Simulation summary

hexagonal SiC (4H, P6₃mc) with 1.0×10²¹ P atoms/cm³ occupying 2.08% of the C positions (periodically repeated neutral dopants, h site coordinated by 4 Si, r2SCAN lattice constants of the pristine host, site symmetry 3m, no SOC) was studied in HSE06 on r2SCAN geometries (remark: this method missed its lab check; another form is close in energy, and other methods may prefer it), where its electron effective mass from the plasma frequency (undoped host, rigid bands, same n) equals 0.421 m₀ and its bare plasma energy for the same number of electrons in the rigid bands of the undoped host equals 1.82 eV.
Within PBEsol ΔSCF on r2SCAN+rVV10 geometries, an N atom (bonded to 2 C and Hf; accepting an H bond from O) of intact adsorbed Hf(NMe2)4 on amorphous HfO2 with 6.7 OH per nm² (coverage 0.84 per nm²) (remark: not checked against measurements; one small patch, and a learned potential made the glass; at best metastable, as a reacted form is lower; a bond of the surface opens) is found to have a N 1s core-level shift with respect to N bound to 2 C and Hf in gas-phase Hf(NMe2)4 of -0.31 eV.
Within HSE, calcium substituting for aluminum (Ca_{Al}) in ordered In0.125Al0.875N [No. 8] (ordered alloy, Wyckoff position 2a, coordinated by 4 N at an average distance of 1.91 Å) (remark: not checked against measurements) is found to have a free-to-bound emission linewidth at 300 K (electron capture in charge state 0) of 0.55 eV.
Within GGA-PBEsol, W at the Ru(0001)/Si-terminated 3C-SiC(111) coincidence interface (one solute per 0.76 nm² of interface, lattice-matched at 4:3 surface cells with a 30° twist, mismatch strain of 1.4% and 1.4% taken up by SiC) (remark: the same calculation in r2SCAN missed its lab check; an idealized interface, with no sites tried inside the SiC; includes a transfer of charge that parted faces wouldn't have) is found to have a Rice-Wang embrittlement energy per solute atom, signed negative for embrittlers and positive for cohesion enhancers, solute ending up on the SiC fracture surface of 3.11 eV.